Q: What does HSE06 give for SiC [R-3m] (remark: or more)?
A: The largest eigenvalue of the HSE06 hole effective mass tensor is 50 m0.

Q: What does HSE06 give for infinite-layer SrCuO2 [P4/mmm, No. 123] (remark: or more, without spin-orbit coupling)?
A: The largest eigenvalue of the HSE06 hole effective mass tensor is 50 m0.

Q: What does HSE06 give for K6NaMg7H8F13 [Cm, No. 8] (remark: or more)?
A: The largest eigenvalue of the HSE06 hole effective mass tensor is 50 m0.